With r2SCAN molecular dynamics, we obtain for one impact of a neutral 25 eV Ar atom on hydroxylated monoclinic HfO2(-111), with 2.3 terminal OH, 2.3 bridging OH and 2.3 H2O per nm² (incident along the normal, aimed at a point 0.1 Å from the highest Hf atom, on a line that passes 1.78 Å from O 1.0 Å below the top and 0.10 Å from Hf 2.1 Å below the top, slab at 0 K, depths below the host's highest atom, negative above it) (remark: one trajectory, not a mean) a projectile depth d(t = 39.8 fs) of 0.22 angstrom, a projectile depth d(t = 48.8 fs) of -0.40 angstrom, a projectile depth d(t = 57.8 fs) of -1.03 angstrom and a projectile depth d(t = 66.8 fs) of -1.67 angstrom.
Calculations on one impact of a neutral 25 eV Cl atom on pristine Cu(111) (incident along the normal, aimed at a point 0.1 Å from the highest Cu atom, on a line that passes 0.10 Å from Cu at the top and 1.36 Å from Cu 2.1 Å below the top, slab at 0 K, depths below the host's highest atom, negative above it) with r2SCAN molecular dynamics (remark: one trajectory, not a mean) yield a projectile depth d(t = 46.8 fs) of -2.15 angstrom, a projectile depth d(t = 64.2 fs) of -2.75 angstrom, a projectile depth d(t = 82.7 fs) of -3.26 angstrom, a projectile depth d(t = 103.6 fs) of -3.72 angstrom and a projectile depth d(t = 126.9 fs) of -4.11 angstrom.
With r2SCAN molecular dynamics, we obtain for one impact of a neutral 25 eV Ar atom on Si(100)-(2×1), with one H on each dimer atom, after adding 5.1 HF per nm² (incident along the normal, on a line that passes 1.55 Å from F 0.4 Å above the top and 1.44 Å from Si 0.5 Å below the top, slab at 0 K, depths below the host's highest atom, negative above it) (remark: one trajectory, not a mean) a projectile depth d(t = 32.3 fs) of -0.12 angstrom, a projectile depth d(t = 39.9 fs) of 0.41 angstrom, a projectile depth d(t = 93.1 fs) of 2.70 angstrom, a projectile depth d(t = 201.8 fs) of 3.73 angstrom, a projectile depth d(t = 327.3 fs) of 0.34 angstrom and a projectile depth d(t = 423.6 fs) of -2.67 angstrom.